DFT results

Crystal	Symmetry	Case	Method	avg. NN distance r_NN [Å]	Shortest Y nearest-neighbour distance [Å]	Distance from Y to its farthest first-shell neighbor [Å]
Mg2Y6N	Fm-3m, No. 225	-2.4% biaxial strain in (001), no Poisson relaxation	r²SCAN	2.605	2.366	2.391